Calculated properties

At the r2SCAN+D4 level, C6H13ClN2 (Cmc21, No. 36) (at 1 GPa) shows an electron effective mass of 1.17 m0.